Relaxed structures from a DFT study of the aqueous equilibrium [VO(H2O)5]²⁺ + C6H4O2²⁻ ⇌ [VO(C6H4O2)(H2O)3] + 2 H2O; ligand, in any protonation state: catecholate

They can include metastable forms and fragments. Learned potentials proposed many of the starting structures.

A dissolved species (6 C, 8 H, 5 O and 1 V atoms, doublet), relaxed in B3LYP-D4 in a continuum of water:
20
pbc="F F F"
V -1.459 0.105 -1.211
O -0.233 -1.22 -0.572
C 0.448 -0.833 0.532
C 1.28 -1.654 1.293
C 1.938 -1.111 2.41
C 1.762 0.234 2.754
C 0.925 1.064 1.989
C 0.27 0.528 0.881
O -0.552 1.215 0.053
H 1.41 -2.703 1.013
H 2.59 -1.748 3.012
H 2.278 0.646 3.625
H 0.781 2.116 2.248
O -1.256 -0.848 -3.032
O -2.928 -0.229 -0.662
O -1.573 1.822 -2.357
H -1.253 -0.359 -3.872
H -0.587 -1.549 -3.107
H -2.187 1.856 -3.11
H -1.652 2.669 -1.886

A dissolved species (6 C, 10 H, 6 O and 1 V atoms, doublet), relaxed in B3LYP-D4 in a continuum of water:
23
pbc="F F F"
V 1.369 0.255 -1.078
O -0.178 -0.892 -1.023
C -0.63 -1.111 0.231
C -1.697 -1.95 0.557
C -2.08 -2.086 1.903
C -1.402 -1.387 2.907
C -0.328 -0.54 2.584
C 0.057 -0.402 1.249
O 1.063 0.389 0.815
H -2.22 -2.49 -0.236
H -2.915 -2.742 2.161
H -1.706 -1.497 3.951
H 0.209 0.012 3.36
O -0.353 1.918 -1.298
O 2.623 -0.732 -1.275
O 2.439 2.07 -0.963
O 1.109 0.625 -3.156
H -1.196 1.572 -0.964
H -0.198 2.733 -0.796
H 2.306 2.595 -0.156
H 2.351 2.69 -1.706
H 1.081 -0.158 -3.731
H 0.296 1.127 -3.336

A dissolved species (6 C, 10 H, 6 O and 1 V atoms, doublet), relaxed in B3LYP-D4 in a continuum of water:
23
pbc="F F F"
V 0.823 2.13 0.447
O -0.156 0.878 -0.586
C -0.202 -0.462 -0.669
C 0.415 -1.142 -1.732
C 0.33 -2.533 -1.849
C -0.377 -3.273 -0.897
C -0.993 -2.616 0.174
C -0.907 -1.228 0.29
O -1.483 -0.543 1.337
H 0.96 -0.55 -2.47
H 0.818 -3.036 -2.687
H -0.451 -4.36 -0.979
H -1.545 -3.176 0.935
O 2.429 2.106 0.37
O 0.02 3.463 1.491
O 0.664 0.88 2.131
O 0.452 3.432 -1.161
H -1.958 -1.155 1.923
H -0.02 3.265 2.44
H -0.164 0.341 2.076
H 1.39 0.24 2.21
H -0.096 3.054 -1.869
H 0.05 4.285 -0.927

A dissolved species (6 C, 12 H, 7 O and 1 V atoms, doublet), relaxed in B3LYP-D4 in a continuum of water:
26
pbc="F F F"
V -0.168 1.452 -1.25
O 0.279 0.683 0.421
C 0.785 -0.424 0.982
C 1.663 -0.303 2.076
C 2.147 -1.426 2.753
C 1.759 -2.706 2.346
C 0.901 -2.848 1.25
C 0.418 -1.732 0.56
O -0.434 -1.921 -0.498
H 1.945 0.704 2.394
H 2.823 -1.297 3.602
H 2.125 -3.593 2.869
H 0.593 -3.839 0.904
O -1.381 2.014 -2.92
O 0.983 2.518 -1.596
O -2.243 0.295 -0.972
O 0.32 -0.147 -2.186
O -1.378 2.795 -0.076
H -2.292 1.681 -2.85
H -1.452 2.968 -3.088
H -1.98 -0.585 -0.639
H -2.769 0.69 -0.259
H -0.008 -0.187 -3.098
H -0.155 -1.298 -1.248
H -1.343 3.728 -0.342
H -1.138 2.779 0.866

A dissolved species with 12 outer waters (6 C, 34 H, 18 O and 1 V atoms, doublet), relaxed in B3LYP-D4 in a continuum of water:
59
pbc="F F F"
V 1.521 -0.671 -0.402
O -0.294 -1.436 -0.4
C -0.691 -1.827 0.835
C -1.88 -2.51 1.094
C -2.213 -2.834 2.419
C -1.362 -2.474 3.468
C -0.163 -1.788 3.211
C 0.178 -1.468 1.893
O 1.29 -0.786 1.536
H -2.538 -2.776 0.264
H -3.143 -3.368 2.626
H -1.625 -2.726 4.498
H 0.508 -1.503 4.025
O 0.305 1.346 -0.172
O 2.404 -1.959 -0.764
O 3.089 0.655 -0.207
O 1.312 -0.084 -2.421
H -0.406 1.241 0.508
H 0.813 2.147 0.119
H 3.306 1.217 0.586
H 3.316 1.171 -1.021
H 1.282 -0.866 -3.052
H 0.54 0.494 -2.64
O -0.784 1.632 -2.608
H -0.733 2.49 -3.054
H -0.477 1.771 -1.676
O -0.146 3.055 2.97
H -0.582 3.605 3.638
H -0.847 2.475 2.586
O 3.663 2.241 1.855
H 4.569 2.288 2.194
H 3.095 1.843 2.576
O -2.41 -0.45 -1.778
H -1.629 -0.816 -1.287
H -2.036 0.324 -2.249
O 3.442 1.7 -2.673
H 2.673 1.111 -2.841
H 3.104 2.599 -2.81
O 1.852 1.111 3.432
H 1.132 1.775 3.361
H 1.635 0.422 2.755
O 1.224 -2.221 -3.963
H 0.779 -2.07 -4.81
H 0.581 -2.753 -3.418
O 1.478 3.63 0.78
H 0.907 3.602 1.58
H 2.353 3.337 1.106
O -0.479 -3.465 -2.277
H -0.399 -2.778 -1.573
H -1.375 -3.31 -2.653
O -3.857 0.598 0.288
H -3.394 0.225 -0.506
H -4.345 1.369 -0.04
O -1.663 1.158 1.759
H -1.491 0.33 2.237
H -2.513 1.006 1.268
O -3.004 -2.698 -3.219
H -3.011 -2.51 -4.169
H -2.86 -1.821 -2.783

A dissolved species with 12 outer waters (6 C, 32 H, 17 O and 1 V atoms, doublet), relaxed in B3LYP-D4 in a continuum of water:
56
pbc="F F F"
V -1.605 -0.211 1.01
O -0.218 -1.477 1.591
C 0.356 -1.109 2.764
C 1.214 -1.911 3.515
C 1.798 -1.381 4.678
C 1.52 -0.069 5.077
C 0.653 0.739 4.322
C 0.073 0.214 3.167
O -0.729 0.909 2.323
H 1.433 -2.93 3.185
H 2.473 -2.001 5.272
H 1.979 0.335 5.983
H 0.435 1.768 4.618
O -1.269 -0.915 -0.824
O -2.979 -0.794 1.591
O -2.146 1.529 0.143
H -1.539 -0.539 -1.713
H -0.776 -1.761 -1.007
H -2.633 1.557 -0.733
H -1.561 2.343 0.158
O -1.794 -0.218 -3.31
H -1.039 0.371 -3.552
H -1.567 -1.118 -3.652
O 0.123 -3.151 -1.406
H -0.166 -3.671 -0.615
H 0.975 -2.747 -1.135
O 1.787 0.92 -1.528
H 1.587 1.411 -0.687
H 2.703 1.158 -1.741
O 0.232 1.595 -3.637
H 0.838 1.368 -2.881
H 0.794 1.644 -4.425
O 1.434 2.077 0.909
H 0.623 1.748 1.352
H 2.159 1.531 1.296
O 2.017 -1.483 -0.082
H 1.203 -1.472 0.471
H 1.917 -0.705 -0.676
O -3.347 1.806 -2.205
H -2.77 2.546 -2.501
H -3.009 1.032 -2.702
O -0.689 3.734 -0.097
H -0.811 3.808 -1.073
H 0.233 3.452 0.038
O -0.982 -2.763 -3.934
H -1.678 -3.419 -4.091
H -0.601 -2.999 -3.057
O -0.637 -4.1 1.05
H -0.526 -3.158 1.338
H -1.583 -4.286 1.15
O 3.345 0.239 1.768
H 3.129 -0.069 2.663
H 2.979 -0.456 1.176
O -1.323 3.655 -2.782
H -1.325 4.425 -3.371
H -0.709 2.995 -3.192
